First-principles data

kesterite ZnAg<sub>2</sub>GeS<sub>4</sub> (No. 82) was studied in AMSET without the carriers' screening of phonons (r²SCAN's bands fitted to HSE06's, with spin-orbit coupling), where its polar optical phonon (POP) fraction of intrinsic hole scattering at 600 K equals 86 %, its AMSET peak σS² along the most favorable axis divided by σS² along the least favorable axis at equal p-type doping and 600 K equals 1.6, its p-type PF_max (AMSET, best axis, 600 K) equals 13.4 μW/(cm K²), its AMSET electrical conductivity at 600 K for a hole concentration of 10¹⁹ cm⁻³ equals 6 S/cm and its hole mobility at p = 10¹⁹ cm⁻³ and 600 K (AMSET) equals 4 cm2/V·s. Within r2SCAN, the (021) surface of Y11Ag4In9 (Cmmm) is found to have a specific surface energy of 1.2 J/m².